Simulation summary

Compound, Space group, Theory, Result
LuIr₃Be₂, #191, "a learned potential, harmonic, on a structure that the potential relaxed and DFT didn't", "frequency of the softest zone-centre optic mode with a machine-learning interatomic potential (negative when imaginary) 55 cm^-1; maximum phonon frequency at Γ from a machine-learned interatomic potential (no NAC) 674 cm^-1; lowest cell-doubling zone-boundary phonon frequency (MLIP, imaginary modes shown as negative) -63 cm^-1; wavenumber of the largest imaginary mode from a machine-learned force field (written as negative, 0 if absent) -63 cm^-1; highest phonon frequency from a machine-learned interatomic potential 702 cm^-1"
Rh₃Se₈, #148, DFT (r2SCAN), magnetization M 0.00 Bohr magnetons per atom
CaBiO₂I, #107, DFT (r2SCAN), ε∞ (r2SCAN) 5.12
Rb₂Cu₂SnTe₄, #42, hybrid DFT (HSE06), computed band gap 1.13 eV